First-principles data

MgLa2Ni3Sb4 in P-4m2, neutral Sb vacancy (site 1 of 3), 30-atom cell; hybrid DFT (HSE06); density of states within about 0.4 eV of the Fermi level: 0.282 states/eV per atom